- Os (P63/mmc), Ni migration by the vacancy mechanism, on Os's site, paired with a vacancy of Os: r2SCAN Bader charge of Ni (at the transition state) 0.09 e, magnetic moment of Ni (at the transition state) 0 μB, relaxation volume (at the transition state) -4.4 Å³, shortest Ni-Os distance (at the transition state) 2.42 Å
- (101)-oriented α-cristobalite SiO2 with a single-silanol surface concentration of 4.9 × 10¹⁴ cm⁻², Ni atom (in HNiS; bonded to S, and to 2 O of the surface) of the adsorbed product of the step O-Ni(C5H5)* + H2S → O-Ni(SH)* + CpH (earlier: NiCp2 binds at O-H and loses Cp as CpH), surface concentration Γ = 0.61 nm⁻²: r2SCAN on r2SCAN+rVV10 geometries (remark: the product may have lower forms; less sure, as electrons probably drifted into a level that the hole pulls down) Bader charge of Ni (with the core hole, counting its charge) 0.91 e, local spin moment of Ni (with the core hole) 0.42 μB, adsorbate's gain of Bader electrons with the core hole (which overstates the charge transfer) 0.57